First-principles data

formula	case	theory	remark	result
Mo(C2H4)F4 adsorbate on Mo(110)	-	optB88-vdW//rev-vdW-DF2	the same calculation in rev-vdW-DF2 missed its lab check; some starts fell apart, so it may be short-lived	formation energy ΔEf with respect to solid molybdenum and gaseous CH4, HF and H2 -3.22 eV
SiCl2I/MoSi2(110) (tetragonal phase, Mo/Si-terminated)	-	r2SCAN+rVV10//rev-vdW-DF2	the same calculation in rev-vdW-DF2 missed its lab check	formation energy relative to HCl(g), SiH4(g), HI(g) and H2(g) -4.43 eV
Ta(CH3O)(ads) on nitrogen-terminated ε-TaN(10-11)	-	r2SCAN+rVV10//rev-vdW-DF2	the same calculation in rev-vdW-DF2 missed its lab check	formation energy ΔEf with respect to solid tantalum and gaseous CH4, H2O and H2 0.03 eV
fluorine interstitial defect in amorphous In-Ga-Zn oxide of metal composition In:Ga:Zn = 2:1:2	fluoride site in the -1 state, F–cation distances 1.91 Å (Zn), 2.21 Å (Zn), 2.40 Å (In), EF at the CB edge, w.r.t. ½F2	DD-PBE0	a learned potential made the glass; not checked against measurements; one site in one model	formation energy at charge -1 -3.49 eV
missing oxygen atom in the amorphous InGaZnO4 network	average over 5 sites with 1 Ga + 2 Zn around the O site, EF at the CBM, relative to ½O2	HSE06	a learned potential made the glass; not checked against measurements	formation energy at charge +2 3.33 eV
CCHCHCO adsorbate on Ru(10-11)	-	optB88-vdW//rev-vdW-DF2	the same calculation in rev-vdW-DF2 missed its lab check	ΔE_form with CH4, H2O and H2 gases as the energy reference 3.25 eV
Ni(tmeda) adsorbed on Al/Ni-terminated NiAl(110)	tmeda: tetramethylethylenediamine	rev-vdW-DF2	this method missed its lab check	formation energy ΔEf with respect to solid nickel and gaseous CH4, NH3 and H2 4.72 eV
adsorbed Mo[N(CH3)2]2 on the silicon-terminated (110) surface of Mo5Si3	-	r2SCAN+rVV10//rev-vdW-DF2	the same calculation in rev-vdW-DF2 missed its lab check	formation energy ΔEf with respect to solid molybdenum and gaseous CH4, NH3 and H2 3.17 eV
SiICH2CHCH2 adsorbed on Ni/Si-terminated NiSi(111)	-	optB88-vdW//rev-vdW-DF2	the same calculation in rev-vdW-DF2 missed its lab check; the surface itself rearranges	formation energy relative to CH4(g), SiH4(g), HI(g) and H2(g) -0.04 eV
CH3NHC adsorbate on Rh(111)	-	rev-vdW-DF2	this method missed its lab check	ΔE_form with CH4, NH3 and H2 gases as the energy reference 1.27 eV
IrO(acac) adsorbate on Ir(111)	acac: acetylacetonate	optB88-vdW//rev-vdW-DF2	the same calculation in rev-vdW-DF2 missed its lab check	formation energy ΔEf with respect to solid iridium and gaseous CH4, H2O and H2 5.68 eV
O interstitial in amorphous In-Zn-O (In:Zn = 2:1)	peroxide configuration when the defect charge is 0, one O coordinated by Zn (2.08 Å) and two In (2.18, 2.44 Å), the other by two In (2.26, 2.27 Å), Fermi energy at the conduction band edge, relative to ½O2	HSE06	a learned potential made the glass; not checked against measurements, and a related check on crystals missed; one site in one model	formation energy at charge 0 1.20 eV
an interstitial O2 molecule in amorphous In-Ga-Zn oxide (In:Ga:Zn = 1:3:2)	mean over sites beside voids, Fermi level at the conduction band minimum, against O2 gas	DD-PBE0	a learned potential made the glass; not checked against measurements, and a related check on crystals missed; without dispersion	formation energy at charge 0 1.06 eV; formation energy at charge -1 -0.21 eV; formation energy at charge -2 -1.34 eV
SiOC(CF3)(CHC(CF3)(O))/Cu(111)	-	rev-vdW-DF2	this method missed its lab check; some starts fell apart, so it may be short-lived	formation energy w.r.t. H2O(g), CH4(g), SiH4(g), HF(g) and H2(g) 9.30 eV
PF adsorbed on the Al/Ir termination of IrAl(110)	-	r2SCAN+rVV10//rev-vdW-DF2	the same calculation in rev-vdW-DF2 missed its lab check; an adsorbate has partly split	ΔE_form with HF, PH3 and H2 gases as the energy reference -2.11 eV
fluorine-on-oxygen substitutional defect in amorphous indium-gallium-zinc oxide (In:Ga:Zn molar ratio of 1:1:2)	O position, pre-defect bond distances (Å): 1.90 (Ga), 2.08 (Zn), 2.09 (In), 2.25 (Zn), EC − EF = 0, ref. ½F2 and ½O2	DD-PBE0	a learned potential made the glass; not checked against measurements; one site in one model; includes a lasting rearrangement of the glass	formation energy at charge +1 -0.10 eV
interstitial O in amorphous In-Ga-Zn oxide (In:Ga:Zn = 2:1:1)	at a site where it rests at charge 0 as a peroxide ion, with O bonded to In at 2.25 Å, In at 2.38 Å, In at 2.43 Å, and O bonded to In at 2.27 Å, Ga at 2.34 Å, In at 2.47 Å, Fermi level at the conduction band minimum, against ½O2	HSE06	a learned potential made the glass; not checked against measurements, and a related check on crystals missed; one site in one model; includes a lasting rearrangement of the glass	formation energy at charge -2 -0.77 eV
N_O defect in a-In-Zn-O (In/Zn = 5/1)	O site, d(In–O) = 2.04, 2.11, 2.15 Å in the defect-free cell, EF = E_CBM, chemical potentials from ½N2 and ½O2	r2SCAN	a learned potential made the glass; not checked against measurements, and a related check on crystals missed; a single hole may be bound too weakly; one site in one model	formation energy at charge 0 4.54 eV
Cl on O's site in amorphous In-Ga oxide (In:Ga = 3:1)	at an O site originally bonded to In at 2.15 Å, In at 2.16 Å, In at 2.17 Å, In at 2.21 Å, Fermi level at the conduction band minimum, against ½Cl2 and ½O2	HSE06	a learned potential made the glass; not checked against measurements; one site in one model; in a larger cell the conduction band may take its electrons	formation energy at charge -1 4.16 eV
SiCH3 surface species on a Mo3Si(110) slab with silicon termination	-	rev-vdW-DF2	this method missed its lab check	ΔE_form with CH4, SiH4 and H2 gases as the energy reference -0.53 eV
an O vacancy near the interface of amorphous HfO2 on monolayer WSe2	1.5 Å into the amorphous HfO2 from interface 2, at a site bonded to 3 Hf, Fermi level at the VBM of monolayer WSe2, against O2 molecules	HSE06+D3(BJ)	one site in one model; a nearby site is lower; a lower state of another sort isn't counted; a lower structure may be missing; not checked against measurements	formation energy of the defect with charge q = +2 2.96 eV
Cl_O defect in a-Ga-Zn-O (Ga/Zn = 1/2)	n-type limit (EF at the CBM), chemical potentials set by ½Cl2 and ½O2, original first shell of the O site: Ga at 1.89 Å, Zn at 1.96, 2.01 and 2.02 Å	r2SCAN	a learned potential made the glass; not checked against measurements; one site in one model; in a larger cell the conduction band may take its electrons; the ion has left its site, so it's more like an interstitial near a neutral vacancy; includes a lasting rearrangement of the glass	formation energy at charge -1 2.60 eV
atomic C adsorbed on Si/Ti-terminated C54-TiSi2(131) (axes a < b < c)	-	RPBE//rev-vdW-DF2	the same calculation in rev-vdW-DF2 missed its lab check; the surface itself rearranges	energy of formation from CH4(g) and H2(g) 2.15 eV
oxygen interstitial defect in amorphous In-Ga-Zn oxide of metal composition In:Ga:Zn = 3:2:1	at a site where it rests at charge 0 as a peroxide ion, with O bonded to Ga at 1.89 Å, Ga at 2.06 Å, and O bonded to Ga at 2.08 Å, In at 2.15 Å, In at 2.34 Å, Fermi level at the conduction band minimum, against ½O2	DD-PBE0	a learned potential made the glass; not checked against measurements, and a related check on crystals missed; a single hole may be bound too weakly; one site in one model	formation energy at charge -1 0.14 eV